monoclinic La3RuAg2 (P2/m) / r2SCAN / n(La 5d) per atom summed over filled states: 2.3 / occupied La 5d band centre relative to E_F: -1.93 eV / n(La 4f) per atom summed over filled states: 0.2 / occupied La 4f band centre relative to E_F: -1.54 eV / n(Ru 4d) per atom summed over filled states: 7.4 / occupied Ru 4d band centre relative to E_F: -1.76 eV
1T-TiSe2 / r²SCAN+rVV10 / n(Ti 3d) per atom summed over filled states: 2.7 / occupied Ti 3d band centre relative to E_F: -3.00 eV / n(Se 4p) per atom summed over filled states: 4.5 / occupied Se 4p band centre relative to E_F: -3.02 eV
C9H11CdClN6O (P-1) / r²SCAN+rVV10 / n(Cd 4d) per atom summed over filled states: 10 / occupied Cd 4d band center relative to the valence band maximum: -6.22 eV / n(C 2p) per atom summed over filled states: 2.8 / occupied C 2p band center relative to the valence band maximum: -4.89 eV / n(O 2p) per atom summed over filled states: 4.7 / occupied O 2p band center relative to the valence band maximum: -2.94 eV
tetragonal Sr2FeCrAsO3 (P4/nmm) / r2SCAN / n(As 4p) per atom summed over filled states: 4.3 / occupied As 4p band center relative to the valence band maximum: -3.37 eV / n(O 2p) per atom summed over filled states: 5.2 / occupied O 2p band center relative to the valence band maximum: -4.02 eV